Computed values

With r2SCAN-D4//ωB97X-D3(BJ), we obtain for the gas-phase abstraction Co(tmeda)Cl2 + CH3 → Co(CH3N(CH3)CH2CHN(CH3)CH3)Cl2 + CH4 (tmeda: tetramethylethylenediamine) (remark: the same calculation in ωB97M-V missed its lab check on transition metals' reaction enthalpies; spin-contaminated) an enthalpy change of the reaction at 298 K of -68.3 kJ/mol. Calculations on the gas-phase reaction Ru(cyclo[CHCHCHCHN])(EtCp) + SiF(OSiH3)3 → Ru(EtCp)F + Si(OSiH3)3(cyclo[NCHCHCHCH]) (second reactant: a molecular model of a fluoride; surface modeled: silica) with r2SCAN-D4//ωB97X-D3(BJ) (remark: not checked against measurements) yield an enthalpy change of the reaction at 298 K of 224.2 kJ/mol. Calculations on the gas-phase reaction Al(C2H5)2Cp → AlCp + CH3CH2CH2CH3 with ωB97M(2)//PBE0-D3(BJ) (remark: not checked against measurements) yield a reaction enthalpy ΔrH at T = 298 K of 7.7 kJ/mol. With RPBE//PBE0-D3(BJ), we obtain for the gas-phase reaction Zn(C2H5)(dmap) → Zn(dmap) + C2H5 (dmap: 1-dimethylamino-2-propoxide) (remark: not checked against measurements) a reaction enthalpy ΔrH at T = 298 K of 241.4 kJ/mol. Calculations on the gas-phase reaction cyclo[CH2CH2CH2CH2CH2CH2CHCH] → cyclo[CH2CH2CH2CHCH2CH2CHCH] + H with ωB97M(2)//PBE0-D3(BJ) (remark: not checked against measurements) yield a reaction enthalpy ΔrH at T = 298 K of 386.8 kJ/mol. Calculations on the ligand-exchange pathway from MoOCl3 + Si2H6 to MoH(O)Cl2 + SiH3SiH2Cl in the gas phase with ωB97M-V//ωB97X-D3(BJ) (remark: not checked against measurements) yield an enthalpy change of the reaction at 298 K of -4.9 kJ/mol, a Gibbs free energy of reaction at 100 °C and 1 bar of -10.5 kJ/mol, a Gibbs free energy of reaction at 200 °C and 1 bar of -12.2 kJ/mol, a Gibbs free energy of reaction at 300 °C and 1 bar of -14.0 kJ/mol and a Gibbs free energy of reaction at 400 °C and 1 bar of -15.8 kJ/mol. With PBE0-D3(BJ), we obtain for the gas-phase reaction Rh(thd)(cod) + H2 → RhH(cod) + Hthd (cod: 1,5-cyclooctadiene, thd: 2,2,6,6-tetramethyl-3,5-heptanedionato) (remark: not checked against measurements) a reaction enthalpy ΔHr at T = 298 K of 164.7 kJ/mol and a ΔS_rxn at 298 K and 1 bar of 90 J/(mol K). With r2SCAN-D4//PBE0-D3(BJ), we obtain for the gas-phase reaction TaHBr4 → TaBr3 + HBr (remark: not checked against measurements; a ground state's spin is unsure) a reaction enthalpy ΔHr at T = 298 K of 255.8 kJ/mol. Calculations on the gas-phase reaction As(NHMe)3 → AsH(NHMe)2 + HN=CH2 with r2SCAN-D4//PBE0-D3(BJ) (remark: not checked against measurements) yield a reaction enthalpy ΔHr at T = 298 K of 119.7 kJ/mol. Calculations on the ligand-exchange pathway from TiI4 + Al(C2H5)3 to Ti(C2H5)I3 + Al(C2H5)2I in the gas phase with r2SCAN-D4//ωB97X-D3(BJ) (remark: not checked against measurements) yield an enthalpy change of the reaction at 298 K of -15.6 kJ/mol. Calculations on the gas-phase reaction cyclo[CH(SiI3)CHCHCHCH] → Cp + SiI3 with RPBE//PBE0-D3(BJ) (remark: not checked against measurements) yield a reaction enthalpy ΔrH at T = 298 K of 200.3 kJ/mol. Calculations on the vapor-phase conversion of Ru(CO)3 into RuH2(CO)3 via H2 oxidative addition with PBE0-D3(BJ)//ωB97X-D3(BJ) (remark: the same calculation in ωB97M-V missed its lab check on transition metals' reaction enthalpies) yield an enthalpy change of the reaction at 298 K of -122.8 kJ/mol. With r2SCAN-D4//PBE0-D3(BJ), we obtain for the gas-phase reaction AlH(CH3)2 → AlH(CH3) + CH3 (remark: not checked against measurements) a reaction enthalpy ΔrH at T = 298 K of 319.6 kJ/mol. With r2SCAN+rVV10//PBE0-D3(BJ), we obtain for the gas-phase reaction Ni(tmeda)Cl2 → NiCl2 + tmeda (tmeda: tetramethylethylenediamine) (remark: not checked against measurements) a reaction enthalpy ΔrH at T = 298 K of 228.8 kJ/mol. With optB88-vdW//PBE0-D3(BJ), we obtain for the gas-phase reaction Al(CH3)ClI → Al(CH3)I + Cl (remark: not checked against measurements) a reaction enthalpy ΔrH at T = 298 K of 467.7 kJ/mol. With PBE0-D3(BJ), we obtain for the gas-phase reaction WCp2H2 → WCp2 + H2 (remark: not checked against measurements; spin-orbit coupling is treated only roughly) a reaction enthalpy ΔHr at T = 298 K of 177.5 kJ/mol and a ΔS_rxn at 298 K and 1 bar of 136 J/(mol K). With ωB97M-V//PBE0-D3(BJ), we obtain for the gas-phase reaction Co(EtCp)2 + NH3 → Co(EtCp)(NH2) + EtCpH (remark: not checked against measurements; a ground state's spin is unsure) a reaction enthalpy ΔHr at T = 298 K of 125.3 kJ/mol, a Gibbs free energy change of the reaction at 298 K and 1 bar of 103 kJ/mol, a Gibbs free energy change of the reaction at 500 K and 1 bar of 88 kJ/mol and a Gibbs free energy change of the reaction at 700 K and 1 bar of 73 kJ/mol. With r2SCAN-D4//PBE0-D3(BJ), we obtain for the gas-phase reaction P(NEtMe)3 + H2O → P(NEtMe)2(OH) + HNEtMe (remark: not checked against measurements) a reaction enthalpy ΔHr at T = 298 K of -21.6 kJ/mol. Calculations on the gas-phase protolysis NbCl5 + CH3OH → Nb(CH3O)Cl4 + HCl with CCSD(T)//ωB97X-D3(BJ) (remark: the same calculation in ωB97M-V missed its lab check on transition metals' reaction enthalpies) yield an enthalpy change of the reaction at 298 K of -43.8 kJ/mol. Calculations on the gas-phase reaction LaEt3 + H2O → LaEt2(OH) + C2H6 with PBE0-D3(BJ) (remark: not checked against measurements) yield a reaction enthalpy ΔHr at T = 298 K of -182.6 kJ/mol and a ΔS_rxn at 298 K and 1 bar of 19 J/(mol K). With rev-vdW-DF2//PBE0-D3(BJ), we obtain for the gas-phase reaction Cu(dmap)2 → Cu(CH3N(CH2)CH2CH(CH3)O) + Hdmap (Hdmap: 1-dimethylamino-2-propanol, dmap: 1-dimethylamino-2-propoxide) (remark: not checked against measurements) a reaction enthalpy ΔrH at T = 298 K of 177.8 kJ/mol. With r2SCAN+rVV10//PBE0-D3(BJ), we obtain for the gas-phase reaction RuO3 → RuO + O2 (remark: not checked against measurements; spin-orbit coupling is treated only roughly) a reaction enthalpy ΔrH at T = 298 K of 468.0 kJ/mol. Calculations on the gas-phase reaction SbMe3 + H2O → SbMe2(OH) + CH4 with PBE0-D3(BJ) (remark: not checked against measurements) yield a reaction enthalpy ΔHr at T = 298 K of -38.6 kJ/mol and a ΔS_rxn at 298 K and 1 bar of 1 J/(mol K). Calculations on the gas-phase reaction CH3CH(CH3)NC(CH3)NC(CH3)CH3 → CH3CH(CH3)NCCH2 + CH3C(CH3)NH with r2SCAN+rVV10//PBE0-D3(BJ) (remark: not checked against measurements) yield a reaction enthalpy ΔrH at T = 298 K of 131.6 kJ/mol.